First-principles data

Q: What does PET-MAD-S 1.6 (machine-learned potential) give for BaScZn in P4/mmm?
A: The ΔHf is 0.01 eV per atom.

Task: estimate the HISS result for ordered AlP0.5Sb0.5 in Pmc2_1.
Answer: calculated smallest direct gap 1.739 eV